Crystal, Space group, System, Functional, Calculated direct band gap [eV]
Al4P2AsSb, No. 8, -, DFT-LDA, 0.830
GeSi2O6, No. 21, +3% [001] uniaxial strain, DFT (PBE), 4.517
GeSi3, No. 115, -, DFT (PBE), 0.725
NaSbF6, No. 225, +0.8% [110] uniaxial strain, DFT (r2SCAN), 5.829